Computed values

When the reaction O-MoCl3(OH)* + H2O → O-MoCl2(OH)2* + HCl (co-reactant's ligand exchange; following O-H* + MoCl5 → O-MoCl4* + HCl and then O-MoCl4* + H2O → O-MoCl3(OH)* + HCl; the grafted Mo is bonded to one O of the surface) on α-cristobalite SiO2(101) with 4.9 single silanols per nm² (1.63 nm² cell) is calculated with r2SCAN+rVV10, the lower bound on the imaginary frequency of the transition state is 62 cm^-1.
When the etch step (*Si)2(*SiH)Si(OH) + HF(g) + H2O(g) → (*Si)(*SiH)SiF(OH) + *SiH + H2O(g) (HF breaking the Si-Si back bond, with H2O as the proton's relay) on Si(100)-(2×1), with one OH and one H on each dimer, and every OH on the same side of the row (1.18 nm² cell) is calculated with r2SCAN+rVV10, the lower bound on the imaginary frequency of the transition state is 129 cm^-1.